{"formula": "Cs2Ga2Br5Cl", "sg": "P1", "xc": "DFT (PBEsol)", "remark": "doubtful: the cell and its end members may not have kept one structure", "CsGaCl3–CsGaBr3 mixing energy (P-1 endmembers as reference) [meV atom⁻¹]": 0.953}